DFT results

When La2MgNi2 [P4/mbm] is calculated with r²SCAN, the modulus of rigidity (G) is 21.1 GPa, the E is 56.4 GPa, the Poisson's ratio σ is 0.33, the D_calc is 6.15 g cm⁻³, the bulk modulus of elasticity is 56.7 GPa and the universal anisotropic index is 0.66.
When ZnVP2O7 [P-1] is calculated with r²SCAN+U shifted to the HSE06 gap, the threshold energy for direct absorption of 1 per micrometer is 4.69 eV, the computed absorption onset energy minus bandgap is 1.51 eV, the threshold energy for direct absorption of 10 per micrometer is 7.66 eV, the absorption coefficient at 589 nm from direct transitions is 0.00 per μm and the theoretical maximum power conversion efficiency of a 0.5 μm thick solar cell from direct absorption is 0.3 %.
When CrCo2Ir [P4/mmm] is calculated with r²SCAN, the ΔEf is -0.03 eV atom⁻¹.
When La2YScS4 [P2/m] is calculated with r²SCAN, the CIE 1976 lightness is 73, the a* (CIELAB colour) is 13, the b* value is 36 and the CIELAB chroma C* is 39.
When ordered Mg0.5Hg0.25Zn0.25Se [I-42m] is calculated with HSE06, the computed electronic band gap is 2.13 eV.
When C22H16CuN10O6 [P-1] is calculated with r²SCAN+rVV10, the n(Cu 3d) per atom summed over filled states is 9.3, the DOS-weighted average of E − E_VBM over occupied Cu 3d states is -2.36 eV, the n(C 2p) per atom summed over filled states is 2.7, the DOS-weighted average of E − E_VBM over occupied C 2p states is -5.35 eV, the n(O 2p) per atom summed over filled states is 4.5 and the DOS-weighted average of E − E_VBM over occupied O 2p states is -3.18 eV.
When EuClF [P4/nmm] is calculated with HSE06, the computed Eg^dir is 3.14 eV.
We ran r²SCAN on La4MgRu [F-43m] and found that its modulus of rigidity (G) is 15.3 GPa, its E is 41.3 GPa, its Poisson's ratio σ is 0.35, its D_calc is 6.16 g cm⁻³, its bulk modulus of elasticity is 44.6 GPa and its universal anisotropic index is 0.03.
When Hf3Ni3Sb4 [I-43d] is calculated with r²SCAN, the n(Hf 5d) per atom summed over filled states is 3.1, the DOS-weighted average of E − E_VBM over occupied Hf 5d states is -2.59 eV, the n(Ni 3d) per atom summed over filled states is 8.9, the DOS-weighted average of E − E_VBM over occupied Ni 3d states is -2.19 eV, the n(Sb 5s) per atom summed over filled states is 1.5 and the DOS-weighted average of E − E_VBM over occupied Sb 5s states is -9.89 eV.
We ran r²SCAN on NiPt4Cu3 [I4/mmm] and found that its PDOS(EF) of nickel 3d orbitals per eV per atom of Ni is 1.08, its PDOS(EF) of platinum 5d orbitals per eV per atom of Pt is 0.58 and its PDOS(EF) of copper 3d orbitals per eV per atom of Cu is 0.32.
We ran r²SCAN on Tm2Pd2In [P4/mbm] and found that its hyperbolic bandwidth is 0.00 eV and its average interband dielectric loss factor ε″ over the 800–2500 nm band is 43.
When PbHgBr4 [C2/m] is calculated with r²SCAN+rVV10, the ΔEf is -0.75 eV atom⁻¹.
We ran r²SCAN+rVV10 on LiPb2SbTe4 [P2/m] and found that its Sb NQCC (absolute value) is 66.4 MHz and its highest NQR transition frequency for Sb is 19.8 MHz.
When LaCu2Zn5 [Immm] is calculated with r²SCAN, the Cu NQCC (absolute value) is 4.52 MHz and the highest NQR transition frequency for Cu is 2.29 MHz.
We ran r²SCAN on Hf3ZnAl3 [C2/m] and found that its n(Hf 5d) per atom summed over filled states is 3.2, its mean energy of the filled hafnium 5d states measured from the Fermi level is -1.83 eV, its n(Zn 3d) per atom summed over filled states is 9.9, its mean energy of the filled zinc 3d states measured from the Fermi level is -7.78 eV, its n(Al 3p) per atom summed over filled states is 2.4 and its mean energy of the filled aluminum 3p states measured from the Fermi level is -3.07 eV.
We ran r²SCAN+rVV10 on YPaSe4 [C2/m] and found that its computed Eg^dir is 1.20 eV and its computed band gap including spin-orbit coupling is 1.02 eV.